First-principles data

Task: estimate the r2SCAN result for gallium antimonide (F-43m) (in shear on (111) along [-1-12], other stresses relaxed).
Answer: true shear stress τ at γ = 21% 6.21 GPa, true shear stress τ at γ = 24.5% 6.73 GPa, true shear stress τ at γ = 26.8% 6.82 GPa, true shear stress τ at γ = 28% 6.82 GPa, true shear stress τ at γ = 29.8% 6.62 GPa and true shear stress τ at γ = 31.5% 6.23 GPa